rev-vdW-DF2 gives Ga4TeSe3 in P63mc an electron effective mass of 0.07 m_0.
r²SCAN predicts that SrPb2SnTe4 in P4/mmm (+2.25% shear strain between [110] and [001]) has a reciprocal of the direction-averaged inverse hole effective mass of 0.174 m_0, a strain energy E<sub>s</sub> of 0.720 meV atom⁻¹ and a τ<sub>shear</sub> of 0.295 GPa.
PBEsol predicts that RuIr2Co2 in P-3m1 (spins parallel) has a volume of 12.7 Å³/atom.
r²SCAN predicts that pyrochlore Bi2Sn2O7 in Fd-3m (-2% biaxial strain in the (110) plane) (remark: doubtful) has a reciprocal of the direction-averaged inverse hole effective mass of 2.672 m_0.
rVV10 predicts that HgMoO4 in I41/a has an electron effective mass of 0.54 m_0.
B1WC predicts that zinc-blende HgTe (remark: doubtful: the k-mesh, or the interpolation on it, may be too coarse) has a computed minimum direct band gap of 0.324 eV. Experimentally, HgTe (F-43m) has a band gap of 0.0 eV (300 K).
HSE06 gives trigonal GaBN<sub>2</sub> in P3m1 (biaxial ε<sub>∥</sub> = -1%, (0001) plane) a computed minimum direct band gap of 4.708 eV and a reciprocal of the direction-averaged inverse hole effective mass of 0.699 m_0.
r2SCAN+rVV10 gives NbCr2Se5S in Cm (+1% uniaxial strain along [010]) an electronic DOS in a window of about ±0.2 eV centered on the Fermi energy of 0.306 states/eV per atom, a spin polarization ratio near the Fermi energy of 37.79 % and a maximum local spin moment of 2.896 Bohr magnetons.
SevenNet-0 (machine-learned potential) predicts that trigonal MnHgSeTe in P3m1 has a lowest ω<sub>opt</sub>(Γ) (< 0 if imaginary) of 17.15 cm⁻¹.
PET-MAD-S 1.6 (machine-learned potential) gives monoclinic Pd<sub>3</sub>PtP in C2/m a heat of formation of -0.40 eV atom⁻¹.
HSE06 predicts that Ti2Nb4Mo8AlAg in C2/m (uniaxially strained by +1.6% along [100], zero transverse strain) has an electronic DOS in a window of about ±0.4 eV centered on the Fermi energy of 0.753 states/eV per atom, a strain energy E<sub>s</sub> of 4.119 meV atom⁻¹ and a uniaxial stress (tension positive) of 4.923 GPa.
HSE06 predicts that trigonal Zn<sub>2</sub>Be<sub>4</sub>Se<sub>5</sub>Te in P3m1 has a computed minimum direct band gap of 2.874 eV.